DFT results

Task: estimate the r2SCAN+rVV10 result for Ta2PtS5 (Cmcm).
Answer: plasma energy ħω_p 0.57 eV, rms band velocity at the Fermi level 1.60 ×10⁵ m/s, ρ_0λ product 271 ×10⁻¹⁶ Ω m², smallest intraband plasma frequency 0.14 eV, Drude plasma energy (maximum over directions) 0.89 eV and ρ × λ (best axis) 118 ×10⁻¹⁶ Ω m²

Task: estimate the r2SCAN result for rhombohedral Sr3Zn7Al2 (R-3m).
Answer: plasma energy ħω_p 4.43 eV, rms band velocity at the Fermi level 6.12 ×10⁵ m/s, ρ_0λ product 16.5 ×10⁻¹⁶ Ω m², smallest intraband plasma frequency 4.02 eV, Drude plasma energy (maximum over directions) 4.62 eV and ρ × λ (best axis) 15.6 ×10⁻¹⁶ Ω m²

Q: What does r2SCAN give for tetragonal Sc6InAl (P4/mmm)?
A: The plasma energy ħω_p is 2.68 eV, the rms band velocity at the Fermi level is 3.12 ×10⁵ m/s, the ρ_0λ product is 23.0 ×10⁻¹⁶ Ω m², the smallest intraband plasma frequency is 2.67 eV, the Drude plasma energy (maximum over directions) is 2.69 eV and the ρ × λ (best axis) is 22.6 ×10⁻¹⁶ Ω m².

Q: What does r2SCAN give for Hf2In3 (Fdd2)?
A: The plasma energy ħω_p is 3.21 eV, the rms band velocity at the Fermi level is 4.57 ×10⁵ m/s, the ρ_0λ product is 23.4 ×10⁻¹⁶ Ω m², the smallest intraband plasma frequency is 2.76 eV, the Drude plasma energy (maximum over directions) is 3.84 eV and the ρ × λ (best axis) is 17.3 ×10⁻¹⁶ Ω m².

Task: estimate the r2SCAN result for Hf4CuGa (P4/mcc).
Answer: plasma energy ħω_p 3.22 eV, rms band velocity at the Fermi level 2.66 ×10⁵ m/s, ρ_0λ product 14.2 ×10⁻¹⁶ Ω m², smallest intraband plasma frequency 2.34 eV, Drude plasma energy (maximum over directions) 4.50 eV and ρ × λ (best axis) 7.74 ×10⁻¹⁶ Ω m²

Task: estimate the r2SCAN result for orthorhombic Sc6Cu5Al (Cmmm).
Answer: plasma energy ħω_p 3.60 eV, rms band velocity at the Fermi level 3.64 ×10⁵ m/s, ρ_0λ product 14.7 ×10⁻¹⁶ Ω m², smallest intraband plasma frequency 3.50 eV, Drude plasma energy (maximum over directions) 3.67 eV and ρ × λ (best axis) 14.1 ×10⁻¹⁶ Ω m²

Q: What does r2SCAN give for tetragonal CoIr2 (I4/mmm)?
A: The plasma energy ħω_p is 6.06 eV, the rms band velocity at the Fermi level is 4.31 ×10⁵ m/s, the ρ_0λ product is 6.50 ×10⁻¹⁶ Ω m², the smallest intraband plasma frequency is 4.86 eV, the Drude plasma energy (maximum over directions) is 6.58 eV and the ρ × λ (best axis) is 5.66 ×10⁻¹⁶ Ω m².

Q: What does r2SCAN+rVV10 give for orthorhombic LaVSb3 (Pbcm)?
A: The plasma energy ħω_p is 3.07 eV, the rms band velocity at the Fermi level is 4.86 ×10⁵ m/s, the ρ_0λ product is 33.2 ×10⁻¹⁶ Ω m², the smallest intraband plasma frequency is 0.80 eV, the Drude plasma energy (maximum over directions) is 3.88 eV and the ρ × λ (best axis) is 21.9 ×10⁻¹⁶ Ω m².

Q: What does r2SCAN give for monoclinic PdBi (P21/c)?
A: The plasma energy ħω_p is 4.86 eV, the rms band velocity at the Fermi level is 6.65 ×10⁵ m/s, the ρ_0λ product is 14.7 ×10⁻¹⁶ Ω m², the smallest intraband plasma frequency is 4.76 eV, the Drude plasma energy (maximum over directions) is 4.95 eV and the ρ × λ (best axis) is 14.1 ×10⁻¹⁶ Ω m².

Q: What does r2SCAN+rVV10 give for orthorhombic Sn4BiSb (Pmmm)?
A: The plasma energy ħω_p is 8.99 eV, the rms band velocity at the Fermi level is 13.3 ×10⁵ m/s, the ρ_0λ product is 8.45 ×10⁻¹⁶ Ω m², the smallest intraband plasma frequency is 8.75 eV, the Drude plasma energy (maximum over directions) is 9.14 eV and the ρ × λ (best axis) is 8.18 ×10⁻¹⁶ Ω m².

Q: What does r2SCAN give for orthorhombic Mg4PdPt5 (Pmmm)?
A: The plasma energy ħω_p is 5.53 eV, the rms band velocity at the Fermi level is 6.91 ×10⁵ m/s, the ρ_0λ product is 11.9 ×10⁻¹⁶ Ω m², the smallest intraband plasma frequency is 4.19 eV, the Drude plasma energy (maximum over directions) is 6.76 eV and the ρ × λ (best axis) is 7.74 ×10⁻¹⁶ Ω m².

Task: estimate the r2SCAN result for tetragonal YPt2Zn4 (P42/mnm).
Answer: plasma energy ħω_p 5.07 eV, rms band velocity at the Fermi level 7.03 ×10⁵ m/s, ρ_0λ product 14.3 ×10⁻¹⁶ Ω m², smallest intraband plasma frequency 4.60 eV, Drude plasma energy (maximum over directions) 5.91 eV and ρ × λ (best axis) 11.4 ×10⁻¹⁶ Ω m²

Task: estimate the r2SCAN result for LaPd2Sb2 (I4/mmm).
Answer: plasma energy ħω_p 4.08 eV, rms band velocity at the Fermi level 6.79 ×10⁵ m/s, ρ_0λ product 20.8 ×10⁻¹⁶ Ω m², smallest intraband plasma frequency 3.92 eV, Drude plasma energy (maximum over directions) 4.39 eV and ρ × λ (best axis) 16.7 ×10⁻¹⁶ Ω m²

Q: What does r2SCAN give for cubic ScCoNiGa (F-43m)?
A: The plasma energy ħω_p is 3.94 eV, the rms band velocity at the Fermi level is 4.80 ×10⁵ m/s and the ρ_0λ product is 15.7 ×10⁻¹⁶ Ω m².

Q: What does r2SCAN give for Ir5ZnGa4 (P4/mmm)?
A: The plasma energy ħω_p is 4.81 eV, the rms band velocity at the Fermi level is 9.13 ×10⁵ m/s, the ρ_0λ product is 21.0 ×10⁻¹⁶ Ω m², the smallest intraband plasma frequency is 4.51 eV, the Drude plasma energy (maximum over directions) is 4.96 eV and the ρ × λ (best axis) is 19.4 ×10⁻¹⁶ Ω m².

Q: What does r2SCAN give for orthorhombic MgScTiS4 (Imma)?
A: The plasma energy ħω_p is 0.78 eV, the rms band velocity at the Fermi level is 1.41 ×10⁵ m/s, the ρ_0λ product is 146 ×10⁻¹⁶ Ω m², the smallest intraband plasma frequency is 0.64 eV, the Drude plasma energy (maximum over directions) is 0.88 eV and the ρ × λ (best axis) is 111 ×10⁻¹⁶ Ω m².